formula, case, functional, remark, C_Q(¹⁷O) [MHz], asymmetry parameter η of the electric field gradient tensor
amorphous InGaZnO4, "O atom (bonded to 1 In and 2 Ga; 3.88 Å from the defect) at interstitial H (charge +1; as a hydroxyl; nearest metals Ga at 2.5 Å, In at 2.7 Å, In at 2.8 Å, Ga at 3.1 Å and In at 3.1 Å)", DFT (r2SCAN), such values missed their lab check; a learned potential made the glass, 4.83, 0.13